First-principles data

Boltzmann equation in PET-MAD, on a structure that the potential relaxed and DFT didn't gives AlCoO3 (R-3) (temperature: 300) a mean lattice thermal conductivity at 300 K by the Boltzmann equation in a learned potential of 35.49 W/(m K), a lattice thermal conductivity in its best direction at 300 K by the Boltzmann equation in a learned potential of 36.15 W/(m K), a lattice thermal conductivity in its worst direction at 300 K by the Boltzmann equation in a learned potential of 34.17 W/(m K), a ratio of the best direction's lattice thermal conductivity to the worst's at 300 K by the Boltzmann equation in a learned potential of 1.06, a mean lattice thermal conductivity with one isotope of each element at 300 K by the Boltzmann equation in a learned potential of 35.53 W/(m K) and a mean width of the phonons, as a share of their frequency, at 300 K by the Boltzmann equation in a learned potential of 0.55 %.
r²SCAN predicts that HfY2N3 (C2/m) has a density of 8.22 g/cm³, an energy above competing phases of 2 meV/atom, a cohesive energy of 6.81 eV/atom and a states at Fermi level of 0.17 per eV per atom.
r2SCAN+U predicts that Mn4Sr3BaO12 (R-3m) has a bulk modulus of 184 GPa.
r2SCAN+rVV10 gives an Al4GaSb5(0 1 0) slab (Imm2) a surface energy of 0.72 J/m².
r²SCAN gives La2Si2P5H (P2_1) (temperature: 300) a lattice thermal conductivity along c at 300 K by the Boltzmann equation in r2SCAN of 2.95 W/(m K).
r²SCAN predicts that InPS4 (I-4) has an electronic permittivity by r2SCAN of 5.32.
r2SCAN+rVV10 predicts that stannite-type CdCu2SiTe4 has a lattice thermal conductivity along a at 300 K by the Boltzmann equation in r2SCAN of 5.43 W/(m K), a lattice thermal conductivity along b at 300 K by the Boltzmann equation in r2SCAN of 5.43 W/(m K), a lattice thermal conductivity along c at 300 K by the Boltzmann equation in r2SCAN of 4.25 W/(m K), a free path beyond which half of the heat is carried at 300 K by the Boltzmann equation in r2SCAN of 116.9 nm, a mean lattice thermal conductivity with one isotope of each element at 300 K by the Boltzmann equation in r2SCAN of 5.11 W/(m K) and a share of the heat-carrying phonons' scattering that is by four-phonon collisions at 300 K by the Boltzmann equation in r2SCAN of 17.5 %.
r2SCAN+rVV10 predicts that Ga2SiTe (I-42d) has a formation energy of -0.18 eV per atom.
r2SCAN+rVV10 gives Al4GeSe3S (P1) a shear modulus of 29 GPa and a Young's modulus of 73 GPa.
r²SCAN gives Sb2O2(SO4) (C2/c) a density of 4.82 g/cm³, an energy above competing phases of 53 meV/atom and a cohesive energy of 4.13 eV/atom. As measured, Sb2O2(SO4) (phase not stated) has a density of 4.89 g/cm³ (listed as specific gravity).
HSEsol gives AuAgCl2 (R-3m) a volume of 25.5 Å³ per atom.
r²SCAN predicts that ScY3O6 (Ia-3) has a least Grüneisen parameter of a zone-centre line above 50 cm⁻¹ of -0.14, a highest zone-centre line's Grüneisen parameter of 1.36, a highest zone-centre line's slope with pressure of 5.35 cm⁻¹ per GPa, a highest vibration at Γ, without the longitudinal shift of 604 cm⁻¹, a slope with pressure of the highest Raman-active line of 5.35 cm⁻¹ per GPa and a bulk modulus under hydrostatic pressure of 154 GPa.
r2SCAN+rVV10 gives MoSe2 (P6_3mc) a computed band gap of 0.99 eV. As measured, MoSe2 (2H, P63/mmc) has a band gap of 1.1 eV (indirect, bulk).
r2SCAN+rVV10 gives HgH2PO4 (P2_1/c) a computed band gap of 3.76 eV.
r2SCAN+rVV10 gives SnPtSe (Pca2_1) a volume of 20.7 Å³ per atom.
GGA-PBEsol gives RuLiP (P4/nmm) a formation energy of -0.71 eV per atom.